At the r2SCAN level, C54 TiSi2(001) with one adsorbed Ta atom per cell (157 Å² surface cell, with a the shortest axis and c the longest) (remark: the bare face reconstructs in this cell) shows a d_Si-Ta (mean, added atom–substrate bonds) of 2.60 Å and a d_Ti-Ta (mean, added atom–substrate bonds) of 2.91 Å.